- SiSn (space group R3m), P incorporated on the Si sublattice (P(Si)) (next to 4 Sn), 6.25% P: GGA-PBE lattice constant a 4.276 Å, lattice constant c 42.32 Å, mean distance from the doped site to its 4 nearest neighbours 2.653 Å, change in volume per atom 0.121 %
- Co2ZrSi2 (space group I4/mmm), (100) surface, 7.4 Å film: GGA-PBEsol work function 4.61 eV
- In2Al3As4Sb (space group Cm), Si incorporated on the As sublattice (Si(As)) (site 4 of 4), 1 in 12: SevenNet-l3i5 (machine-learned potential) substitution energy 1.62 eV
- 3R-NbS2 (space group R3m), sheet, 3 layers: PBE+D3(BJ) density of states within about 0.2 eV of the Fermi level 0.846 states/eV per atom
- GaAlO3 (space group Cm): r2SCAN+D3(BJ) (remark: doubtful: it includes the strain energy of another functional's geometry) formation energy -2.75 eV/atom
- AlB2P2As (space group Cm), under +3% of biaxial strain in the (10-10) plane (on the ordered crystal's own axes): PBE+D3 density of states within about 0.4 eV of the Fermi level 0.271 states/eV per atom
- Sc3Al2N5 (space group Immm), (010) surface, 4.4 Å film: DFT-LDA calculated smallest direct gap 0.990 eV
- Ti4CN3 (space group P4/mmm), neutral Ti vacancy (next to 4 C and 2 N), 32-atom cell: GGA-PBEsol density of states within about 0.4 eV of the Fermi level 0.309 states/eV per atom